Calculated properties

At the r2SCAN molecular dynamics level, one impact of a neutral 25 eV Ne atom on MoS2 (monolayer) (incident at 90° to the surface plane, undeflected path 1.44 Å from one S and 1.89 Å from a second, both in the topmost layer, target temperature 0 K, depth increasing inward from the highest host atom) (remark: one trajectory, not a mean) shows a kinetic energy (KE) of the bombarding particle after 24.5 fs of 11.13 eV, a kinetic energy (KE) of the bombarding particle after 31.2 fs of 8.28 eV, a kinetic energy (KE) of the bombarding particle after 49.7 fs of 2.86 eV, a kinetic energy (KE) of the bombarding particle after 95 fs of 0.87 eV, a kinetic energy (KE) of the bombarding particle after 144.7 fs of 2.71 eV and a kinetic energy (KE) of the bombarding particle after 169.7 fs of 2.88 eV.
According to r2SCAN molecular dynamics, one impact of a neutral 50 eV Ar atom on Si(100)-(2×1) with Br-saturated dimers (1 Br on each dimer Si) (normal incidence, impact parameter 0.93 Å to Br (2.1 Å above the top) and 0.70 Å to Si (at the top), slab at 0 K, depths below the host's highest atom, negative above it) (remark: one trajectory, not a mean) has a kinetic energy (KE) of the bombarding particle after 24.2 fs of 22.65 eV, a kinetic energy (KE) of the bombarding particle after 30.1 fs of 27.79 eV, a kinetic energy (KE) of the bombarding particle after 47.4 fs of 20.27 eV, a kinetic energy (KE) of the bombarding particle after 105.5 fs of 0.54 eV, a kinetic energy (KE) of the bombarding particle after 183.4 fs of 1.45 eV and a kinetic energy (KE) of the bombarding particle after 255.1 fs of 1.63 eV.
According to r2SCAN molecular dynamics, one impact of a neutral 25 eV Kr atom on amorphous SiO2 with 1.4 free OH per nm² (incident along the normal, aimed at a point 0.1 Å from the highest Si atom, on a line that passes 1.28 Å from O at the top and 1.96 Å from H 0.1 Å above the top, slab at 0 K, at the moment of the greatest force on the projectile) (remark: the total energy wasn't well conserved; one trajectory, not a mean; a learned potential made the glass) has a kinetic energy E_kin of the bombarding particle of 6.76 eV.
At the r2SCAN molecular dynamics level, one impact of a neutral 50 eV Ar atom on Mo(110), with half a layer of O in threefold hollows (2×1) (incident along the normal, aimed at a point 0.1 Å from the highest Mo atom, on a line that passes 1.77 Å from O 1.1 Å above the top and 1.78 Å from O 1.1 Å above the top, slab at 0 K, depths below the host's highest atom, negative above it) (remark: one trajectory, not a mean) shows a kinetic energy (KE) of the bombarding particle after 27.6 fs of 10.61 eV, a kinetic energy (KE) of the bombarding particle after 35.9 fs of 13.75 eV, a kinetic energy (KE) of the bombarding particle after 43.8 fs of 14.21 eV, a kinetic energy (KE) of the bombarding particle after 51.6 fs of 14.30 eV, a kinetic energy (KE) of the bombarding particle after 67.3 fs of 14.32 eV and a kinetic energy (KE) of the bombarding particle after 75.1 fs of 14.33 eV.
At the r2SCAN molecular dynamics level, one impact of a neutral 5 eV Cl atom on HfO2(-111) (monoclinic, clean surface) (normally incident, aimed 0.80 Å from O at depth 1.2 Å and 1.59 Å from Hf at depth 1.2 Å, substrate temperature 0 K, depths relative to the highest substrate atom, negative above it) (remark: the total energy wasn't well conserved; one trajectory, not a mean) shows a kinetic energy (KE) of the bombarding particle after 83.7 fs of 1.48 eV, a kinetic energy (KE) of the bombarding particle after 104.7 fs of 1.62 eV, a kinetic energy (KE) of the bombarding particle after 146.4 fs of 1.59 eV, a kinetic energy (KE) of the bombarding particle after 211.6 fs of 1.18 eV, a kinetic energy (KE) of the bombarding particle after 322.6 fs of 0.01 eV and a kinetic energy (KE) of the bombarding particle after 406.6 fs of 0.34 eV.
At the r2SCAN molecular dynamics level, one impact of a neutral 50 eV Ar atom on structurally rearranged amorphous Si3N4 surface bearing NH2 and NH groups (θ = 55°, impact parameters 1.34 Å to H at 2.4 Å below the top and 1.36 Å to N at 3.0 Å below the top, T = 0 K, depth z positive into the slab from the highest host atom, z < 0 above it) (remark: one trajectory, not a mean; a learned potential made the glass) shows a kinetic energy (KE) of the bombarding particle after 26.6 fs of 38.64 eV, a kinetic energy (KE) of the bombarding particle after 31.4 fs of 37.32 eV, a kinetic energy (KE) of the bombarding particle after 43.6 fs of 20.09 eV, a kinetic energy (KE) of the bombarding particle after 48.8 fs of 13.90 eV, a kinetic energy (KE) of the bombarding particle after 83.6 fs of 12.15 eV and a kinetic energy (KE) of the bombarding particle after 117.3 fs of 12.44 eV.
According to r2SCAN molecular dynamics, one impact of a neutral 50 eV Ar atom on bare Si0.5Ge0.5(100), with buckled dimers (p(2×2)) (incident along the normal, aimed at a point 0.1 Å from the highest atom, which is Ge, on a line that passes 0.09 Å from Ge at the top and 1.84 Å from Ge 1.7 Å below the top, slab at 0 K, depths below the host's highest atom, negative above it) (remark: one trajectory, not a mean) has a kinetic energy (KE) of the bombarding particle after 33.7 fs of 4.15 eV and a kinetic energy (KE) of the bombarding particle after 47.3 fs of 4.27 eV.
At the r2SCAN molecular dynamics level, one impact of a neutral 15 eV He atom on bare W(100) (incident along the normal, on a line that passes 1.86 Å from W at the top and 1.91 Å from W at the top, slab at 0 K, depths below the host's highest atom, negative above it) (remark: one trajectory, not a mean) shows a kinetic energy (KE) of the bombarding particle after 0.5 fs of 14.94 eV, a kinetic energy (KE) of the bombarding particle after 2.9 fs of 14.78 eV, a kinetic energy (KE) of the bombarding particle after 5.4 fs of 14.40 eV, a kinetic energy (KE) of the bombarding particle after 7.8 fs of 13.62 eV, a kinetic energy (KE) of the bombarding particle after 10.4 fs of 12.08 eV and a kinetic energy (KE) of the bombarding particle after 13.2 fs of 9.63 eV.